Crystal; Space group; Functional; Result
Sc2Zr3Ru2; #12; r2SCAN meta-GGA; "ε_2^inter(0.5 eV) 78; ε_2^inter(0.75 eV) 48; ε_2^inter(1 eV) 39; ε_2^inter(1.25 eV) 33; ε_2^inter(1.5 eV) 27; ε_2^inter(2 eV) 19"
Sr2Pt3AgAs4; P-4m2; r2SCAN meta-GGA; "ε_2^inter(3 eV) 7.5; ε_2^inter(5 eV) 7.3"
Li2NiPdCd2In2; #115; r2SCAN meta-GGA; "ε_2^inter(3 eV) 13; ε_2^inter(5 eV) 5.3"
HfTiCu3; #129; r2SCAN meta-GGA; "ε_2^inter(3 eV) 15; ε_2^inter(5 eV) 10"
CaCu4Ga8; #139; r2SCAN meta-GGA; "ε_2^inter(3 eV) 16; ε_2^inter(5 eV) 5.9"
LaTaAsO; #129; r2SCAN meta-GGA; "ε_2^inter(3 eV) 12; ε_2^inter(5 eV) 9.0"
YRh2In5; #71; r2SCAN meta-GGA; "ε_2^inter(0.5 eV) 43; ε_2^inter(0.75 eV) 52; ε_2^inter(1 eV) 42; ε_2^inter(1.25 eV) 29; ε_2^inter(1.5 eV) 23; ε_2^inter(2 eV) 22"
Y2Ni4PdGa3; P-4m2; r2SCAN meta-GGA; "ε_2^inter(0.5 eV) 99; ε_2^inter(0.75 eV) 61; ε_2^inter(1 eV) 35; ε_2^inter(1.25 eV) 26; ε_2^inter(1.5 eV) 21; ε_2^inter(2 eV) 17"
Ca2HfPt7As3; #119; r2SCAN meta-GGA; "ε_2^inter(3 eV) 13; ε_2^inter(5 eV) 8.5"
TbPtGa; Pnma; r2SCAN meta-GGA; "ε_2^inter(3 eV) 10; ε_2^inter(5 eV) 7.5"
CaEuFeNbO6; #216; r2SCAN+U; "ε_2^inter(0.5 eV) 11; ε_2^inter(0.75 eV) 6.0; ε_2^inter(1 eV) 2.6; ε_2^inter(1.25 eV) 0.90; ε_2^inter(1.5 eV) 0.09; ε_2^inter(2 eV) 0.95"
cubic Laves phase NdMg2; -; r2SCAN meta-GGA; "ε_2^inter(3 eV) 12; ε_2^inter(5 eV) 5.0"
Mg14ZnGa; #187; r2SCAN meta-GGA; "ε_2^inter(0.5 eV) 153; ε_2^inter(0.75 eV) 148; ε_2^inter(1 eV) 71; ε_2^inter(1.25 eV) 55; ε_2^inter(1.5 eV) 35; ε_2^inter(2 eV) 12"
MgNi2IrB; #123; r2SCAN meta-GGA; "ε_2^inter(3 eV) 9.4; ε_2^inter(5 eV) 6.1"
WFeCo; #74; r2SCAN meta-GGA; "ε_2^inter(0.5 eV) 74; ε_2^inter(0.75 eV) 68; ε_2^inter(1 eV) 52; ε_2^inter(1.25 eV) 40; ε_2^inter(1.5 eV) 36; ε_2^inter(2 eV) 26"
SrY4Rh5; #123; r2SCAN meta-GGA; "ε_2^inter(3 eV) 9.0; ε_2^inter(5 eV) 8.6"
BiIn2SnTe4; #10; r2SCAN+rVV10; "ε_2^inter(3 eV) 17; ε_2^inter(5 eV) 2.8"
BaCa3Pd; #221; r2SCAN meta-GGA; "ε_2^inter(3 eV) 3.9; ε_2^inter(5 eV) 2.6"
AuGe2; #58; r2SCAN meta-GGA; "ε_2^inter(0.5 eV) 32; ε_2^inter(0.75 eV) 22; ε_2^inter(1 eV) 21; ε_2^inter(1.25 eV) 21; ε_2^inter(1.5 eV) 25; ε_2^inter(2 eV) 29"
CaPtIn2; #63; r2SCAN meta-GGA; "ε_2^inter(3 eV) 13; ε_2^inter(5 eV) 4.8"
CaNi2Si; #59; r2SCAN meta-GGA; "ε_2^inter(3 eV) 8.9; ε_2^inter(5 eV) 5.5"
Sc3Hf3TiN8; #166; r2SCAN meta-GGA; "ε_2^inter(3 eV) 9.5; ε_2^inter(5 eV) 6.5"
VFePt2; #123; r2SCAN meta-GGA; "ε_2^inter(3 eV) 19; ε_2^inter(5 eV) 8.1"
Nb4ZnGaC2; P-6m2; r2SCAN meta-GGA; "ε_2^inter(3 eV) 16; ε_2^inter(5 eV) 9.6"
BaPd3Au9; #12; r2SCAN meta-GGA; "ε_2^inter(0.5 eV) 53; ε_2^inter(0.75 eV) 43; ε_2^inter(1 eV) 36; ε_2^inter(1.25 eV) 26; ε_2^inter(1.5 eV) 20; ε_2^inter(2 eV) 14"
β-V3S; -; r2SCAN meta-GGA; "ε_2^inter(3 eV) 21; ε_2^inter(5 eV) 9.0"
4H-NbSe2; -; r2SCAN+rVV10; "ε_2^inter(3 eV) 8.8; ε_2^inter(5 eV) 13"
Y2AgS; #63; r2SCAN meta-GGA; "ε_2^inter(3 eV) 5.4; ε_2^inter(5 eV) 4.9"
LaYIr2P2O2; #99; r2SCAN meta-GGA; "ε_2^inter(0.5 eV) 0.45; ε_2^inter(0.75 eV) 3.6; ε_2^inter(1 eV) 3.8; ε_2^inter(1.25 eV) 4.9; ε_2^inter(1.5 eV) 5.1; ε_2^inter(2 eV) 5.2"
La3Mg; #139; r2SCAN meta-GGA; "ε_2^inter(0.5 eV) 102; ε_2^inter(0.75 eV) 65; ε_2^inter(1 eV) 47; ε_2^inter(1.25 eV) 42; ε_2^inter(1.5 eV) 35; ε_2^inter(2 eV) 20"
La3Ni4Ge4; #71; r2SCAN meta-GGA; "ε_2^inter(3 eV) 11; ε_2^inter(5 eV) 9.2"
CaAu2Sb; #47; r2SCAN meta-GGA; "ε_2^inter(3 eV) 13; ε_2^inter(5 eV) 5.7"